With HISS, we obtain for the point defect C_O in ordered Hf0.5Zr0.5O2 (No. 7) (O site, CN = 2 Hf + 2 Zr, ⟨d⟩ = 2.19 Å, M = 0 μB (q = +2) and 1 μB (q = +1), metastable geometry for q = +1) (remark: it has rearranged away from the named sites; one charge is never the lowest (negative U); the host also self-traps holes; such values missed their lab check) a classical (Franck-Condon) emission energy for radiative hole capture at charge +1 of 3.89 eV and a vertical optical ionization energy, hole to the valence band, initial charge state +2 of 6.18 eV.

Calculations on the fourth transition state in the aqueous cleavage of the Si-C bond of SiF3-C(SiH3)3 (a cluster model of SiC or SiCO) by HF2⁻ (3 further explicit waters, etchant at 1 mol/L, associative path; at this point: 2 H transfers) with B3LYP-D4/C-PCM yield a Si–C distance to the leaving group of 5.921 Å and an unsigned wavenumber of the imaginary mode of 133 cm-1.

Calculations on the short-circuited Ag/PbZr0.5Ti0.5O3/Ag heterostructure (tetragonal P4mm film, all layers (001)-oriented) (16 cation planes thick, ending in (Zr,Ti)O2 below and PbO above, ordered alloy, fcc Ag strained to fit the film, single domain, polarized toward the top interface, at the interface that the polarization points away from) with r2SCAN+rVV10 (remark: not checked against measurements) yield an interfacial Ti–Ag contact density (Ti in the film, Ag in the electrode) of 12.6 per nm², a minimum distance between Ti in the film and Ag in the electrode of 3.28 Å and a mean contact distance between the film's titanium and the electrode's silver atoms of 3.28 Å.

With RPBE//rev-vdW-DF2, we obtain for the reaction Ni(EtCp)2* → Ni(cyclo[C(CHCH3)CHCHCHCH])(EtCp)* + H* on Ni/Si-terminated NiSi(111) precovered with 7.8 Ni per nm² (supercell area of 1.54 nm²) an E_TS relative to the gas-phase reactant of 0.40 eV.

Calculations on the product complex of the gas-phase ligand exchange Rh(C2H5)2Cl + Zn(C2H5)2 → Rh(C2H5)3 + Zn(C2H5)Cl (singlet) with ωB97X-D3(BJ) yield a Zn-Cl internuclear distance for the bond formed in going from reactants to products of 2.28 Å and a Zn-Cl MBO (bond formed on reaction) of 0.65.

With binary-encounter-Bethe (BEB) theory on Hartree-Fock orbitals with an ωB97M-V threshold, we obtain for gaseous SiCl3Br (name: bromotrichlorosilane) (remark: this method missed its lab check) a total electron ionization (EI) cross-section maximum of 15.0 Å².

With ωB97M-V/SMD//B3LYP-D4, we obtain for the aqueous cleavage of the Zr-O bond of ZrF3-OZr(OH)3 (a cluster model of ZrO2) by OH⁻ (3 further explicit waters, etchant at 1 mol/L, hydrolysis) (remark: this method missed its lab check; the change with temperature is unreliable; the metal has fewer neighbors than in many solids, so may react far more easily than its film; the metal may hold too few waters; ωB97M-V's barriers on metals are below measured ones; forms with a further bridge, which can be much lower, were left out) a Δ‡G at 80 °C (greatest increase from the reactants or any preceding local minimum) of 62.5 kJ/mol and a per-bond log10 TST rate (rate in s⁻¹) for 1 M etchant at T = 80 °C of 3.6.

With PBE0-D3(BJ)//ωB97X-D3(BJ), we obtain for the gas-phase reaction Al(CH3CH(CH3)O)(CH3)2 + Si(NH2)(OSiH3)3 → Al(CH3CH(CH3)O)(CH3)(NH2) + Si(CH3)(OSiH3)3 (second reactant: a molecular model of an amino group on oxide; surface modeled: silicon oxynitride) (remark: not checked against measurements) a reaction enthalpy ΔH_r (298 K) of -30.2 kJ/mol.

Calculations on the gas-phase dissociative ionization e⁻ + Co(acac)(C2H4) → Co(C2H4) + acac⁺ (rearranged) + 2 e⁻ (acac: acetylacetonato) with PBE0-D3(BJ)//ωB97X-D3(BJ) (remark: not checked against measurements; a ground state's spin is unsure) yield a thermochemical threshold E_th(0 K) of 13.04 eV.

With PBEsol, we obtain for the band of the O-H stretch of hydrogen-bonded OH bonded to two Hf (one mode per cell) at the reacting site before the step N-H* + SiMe3(NMe2) → N-SiMe3* + HNMe2 on aminated monoclinic HfO2(001) with surface densities of 3.8 bridging NH2/nm² and 3.8 bridging OH/nm² (1.1 nm² surface cell) (remark: such values missed their lab check in r2SCAN+rVV10) a harm. freq. of 2805 cm-1.

With RPBE + harmonic transition-state theory on rescaled r2SCAN geometries and vibrations, we obtain for Cl migration by the interstitial mechanism in RhSi (Pnma) (at rest Cl takes a site of Si and pushes that atom out, in the slowest direction, along [100]) (remark: not checked against measurements; the small cell strains the saddle, raising its energy; the barrier for three-dimensional diffusion is at rougher settings; one hop wasn't confirmed by a DFT saddle, so a barrier may be higher; most of the impurity would be trapped at vacancies, so a measured diffusivity would be lower) a base-10 logarithm of the diffusivity D (m²/s) at 100 °C of -25.8, a base-10 logarithm of the diffusivity D (m²/s) at 400 °C of -17.2, a base-10 logarithm of the diffusivity D (m²/s) at 800 °C of -13.3, an activation energy for diffusion from the Arrhenius slope at 400 °C of 1.41 eV and a base-10 logarithm of the Arrhenius prefactor for diffusion in m²/s at 400 °C of -6.6.

Calculations on the reaction O-H* + O-BF2* → (O)2BF* + HF (later ligand exchange; following O-H* + BF3 → O-BF2* + HF; the grafted B is bonded to one O and one OH of the surface) on OH-covered a-SiO2 with 4.1 OH sites per nm² (cell area 1.45 nm²) with RPBE//r2SCAN+rVV10 (remark: r2SCAN+rVV10 missed its lab check on barriers; one patch of a glass that a learned potential made) yield an activation energy E_a of 1.17 eV and a reverse energy barrier from the product state before desorption of 0.62 eV.